First-principles data

NiGe, (100) film, about 8 Å thick by r²SCAN → electronic density of states near the Fermi level (within about 0.2 eV) 0.547 states/eV per atom
CPV2 MAX phase(11-20) surface, 7.6 Å film by WC → electronic density of states near the Fermi level (within about 0.2 eV) 0.830 states/eV per atom
CrPtTe2 (P-3m1) by LDA → electronic density of states near the Fermi level (within about 0.2 eV) 0.672 states/eV per atom, mean carrier speed at the Fermi energy 4.705 10⁵ m/s, DOS spin polarization near EF 7.44 %, maximum site-projected spin moment 2.845 μB
AsIn3NP (P3m1) by PBE → electronic density of states near the Fermi level (within about 0.2 eV) 0.127 states/eV per atom
Co2Fe2Ni(001) surface (C2/m), 5.5 Å film by PBE → electronic density of states near the Fermi level (within about 0.2 eV) 1.410 states/eV per atom, DOS spin polarization near EF -76.71 %, maximum site-projected spin moment 2.870 μB
CaF2-type nickel disilicide by revPBE → electronic density of states near the Fermi level (within about 0.2 eV) 0.299 states/eV per atom, mean carrier speed at the Fermi energy 6.956 10⁵ m/s
CoCuSn (P63/mmc) by PBE → electronic density of states near the Fermi level (within about 0.2 eV) 0.678 states/eV per atom
L12 MnPt3(111) surface, 4.4 Å film by LDA → electronic density of states near the Fermi level (within about 0.2 eV) 1.219 states/eV per atom, DOS spin polarization near EF 11.73 %, maximum site-projected spin moment 3.667 μB
osbornite (titanium(III) nitride), (110) face, 7.5 Å film by PBE → electronic density of states near the Fermi level (within about 0.2 eV) 0.521 states/eV per atom
AgAl5(001) surface (P2/m), 20.8 Å film by PBEsol (remark: doubtful) → electronic density of states near the Fermi level (within about 0.2 eV) 0.362 states/eV per atom
InAuSb2 (R3m), (11-20) surface, 4.5 Å film by PBEsol (remark: doubtful) → electronic density of states near the Fermi level (within about 0.2 eV) 0.385 states/eV per atom
rutile vanadium(IV) oxide by PBE → electronic density of states near the Fermi level (within about 0.2 eV) 0.513 states/eV per atom, DOS spin polarization near EF 96.61 %, maximum site-projected spin moment 1.051 μB
CdCrSe2 (R3m), (11-20) surface, 6.2 Å film by WC → electronic density of states near the Fermi level (within about 0.2 eV) 0.376 states/eV per atom, DOS spin polarization near EF 100 %, maximum site-projected spin moment 4.127 μB
AuCu3Sn4(010) surface (C2/m), 8.4 Å film by WC → electronic density of states near the Fermi level (within about 0.2 eV) 0.448 states/eV per atom
CdSe (Fm-3m), (110) surface, 8.0 Å film by LDA → electronic density of states near the Fermi level (within about 0.2 eV) 0.096 states/eV per atom
titanium monosilicide (Cmmm) by LDA (VWN) → electronic density of states near the Fermi level (within about 0.2 eV) 0.597 states/eV per atom, mean carrier speed at the Fermi energy 4.256 10⁵ m/s
As2Bi3GaIn4(100) surface (I-4m2), 6.9 Å film by LDA (remark: doubtful) → electronic density of states near the Fermi level (within about 0.2 eV) 0.146 states/eV per atom
NaCl-type hafnium(IV) carbide by r²SCAN → electronic density of states near the Fermi level (within about 0.2 eV) 0.120 states/eV per atom
Ca2MgPdPt(100) surface (Imm2), 6.5 Å film by PBE → electronic density of states near the Fermi level (within about 0.2 eV) 0.457 states/eV per atom
La3Ni2B2N3 (I4/mmm), (100) surface, 7.4 Å film by PBEsol → electronic density of states near the Fermi level (within about 0.2 eV) 0.470 states/eV per atom
As3Br3Sb4 (C2/m), free-standing 2D crystal, 2 layers by PBE+D3(BJ) → electronic density of states near the Fermi level (within about 0.2 eV) 0.131 states/eV per atom
GeNi2Si(100) surface (P21), 9.2 Å film by PBEsol → electronic density of states near the Fermi level (within about 0.2 eV) 0.379 states/eV per atom
Fe4Ni(110) surface (I4/m), 8.8 Å film by PBEsol → electronic density of states near the Fermi level (within about 0.2 eV) 1.149 states/eV per atom, DOS spin polarization near EF -65.22 %, maximum site-projected spin moment 2.927 μB
Al2Ga(001) surface (I4/mmm), 5.9 Å film by revPBE (remark: doubtful) → electronic density of states near the Fermi level (within about 0.2 eV) 0.495 states/eV per atom